First-principles data

According to TASK on r2SCAN+rVV10 geometries, (001)-oriented polar orthorhombic Hf0.5Zr0.5O2 (space group Pca2_1) between short-circuited oxygen-terminated IrO2(100) electrodes (8 cation planes thick, ordered alloy, rutile IrO2 strained to fit the film, abrupt single-domain model, polarization counted from cubic fluorite, with 1/2 O removed for each outermost cation at its top interface) (remark: not checked against measurements; an electrode reconstructed; such voltages were far off in lab checks, mostly with the wrong sign) has a built-in voltage Vbi (top minus bottom electron barrier, D = 0) of -0.87 V.

According to PBEsol on r2SCAN+rVV10 geometries, (001)-oriented polar orthorhombic HfO2 (space group Pca2_1) between short-circuited (110)-oriented tungsten electrodes (8 cation planes thick, bcc W strained to fit the film, abrupt single-domain model, polarization counted from cubic fluorite, with 1/2 O removed for each outermost cation at its top interface) (remark: not checked against measurements; such voltages were far off in lab checks, mostly with the wrong sign) has a built-in voltage Vbi (top minus bottom electron barrier, D = 0) of -0.35 V.

According to RPBE on r2SCAN+rVV10 geometries, (001)-oriented polar orthorhombic Hf0.5Zr0.5O2 (space group Pca2_1) between short-circuited (110)-oriented tungsten electrodes (8 cation planes thick, ordered alloy, bcc W strained to fit the film, abrupt single-domain model, polarization counted from cubic fluorite, with 1/2 O removed and 1/2 N added for each outermost cation at its top interface) (remark: not checked against measurements; such voltages were far off in lab checks, mostly with the wrong sign) has a built-in voltage Vbi (top minus bottom electron barrier, D = 0) of -0.30 V.

At the RPBE on r2SCAN+rVV10 geometries level, (001)-oriented polar orthorhombic ZrO2 (space group Pca2_1) between short-circuited (110)-oriented molybdenum electrodes (8 cation planes thick, bcc Mo strained to fit the film, abrupt single-domain model, polarization counted from cubic fluorite, with 1/2 F added for each outermost cation at its top interface) (remark: not checked against measurements; such voltages were far off in lab checks, mostly with the wrong sign) shows a built-in voltage Vbi (top minus bottom electron barrier, D = 0) of 0.08 V.

According to PBEsol on r2SCAN+rVV10 geometries, (001)-oriented polar orthorhombic Hf0.5Zr0.5O2 (space group Pca2_1) between short-circuited titanium-terminated TiN(111) electrodes (8 cation planes thick, ordered alloy, rock-salt TiN strained to fit the film, single domain, polarization counted from cubic fluorite, with Si in place of all the outermost cations at its top interface) (remark: not checked against measurements; an interface reacted; such voltages were far off in lab checks, mostly with the wrong sign) has a built-in voltage Vbi (top minus bottom electron barrier, D = 0) of 0.44 V.

According to r2SCAN+rVV10, an MFM capacitor at 0 V (ferroelectric: Pca21 Hf0.5Zr0.5O2 (111), both electrodes: Pt (111)) (6 cation planes thick, ordered alloy, fcc Pt strained to fit the film, abrupt single-domain model, polarization counted from cubic fluorite, with 1 O removed for each outermost cation at its top interface) (remark: not checked against measurements; an electrode reconstructed; such voltages were far off in lab checks, mostly with the wrong sign) has a built-in voltage Vbi (top minus bottom electron barrier, D = 0) of -0.92 V.

At the LDA on r2SCAN+rVV10 geometries level, (001)-oriented polar orthorhombic Hf0.5Zr0.5O2 (space group Pca2_1) between short-circuited (110)-oriented molybdenum electrodes (film of 8 cation layers, cation-ordered alloy, lattice-matched bcc Mo, sharp interfaces and one domain, cubic fluorite as the P = 0 reference, first metal plane of the top electrode made of Ta) (remark: not checked against measurements; such voltages were far off in lab checks, mostly with the wrong sign) shows a built-in voltage Vbi (top minus bottom electron barrier, D = 0) of -0.24 V.

At the LDA on r2SCAN+rVV10 geometries level, a short-circuited Pt(111)/wurtzite Al0.67Sc0.33N(0001)/Pt(111) capacitor (8 cation planes thick, ordered alloy with zigzag chains of the rarer cation, fcc Pt strained to fit the film, abrupt single-domain model, with Ru in place of the metal of the electrode's first plane at its top interface) (remark: not checked against measurements; an electrode reconstructed; such voltages were far off in lab checks, mostly with the wrong sign) shows a built-in voltage Vbi (top minus bottom electron barrier, D = 0) of -0.28 V.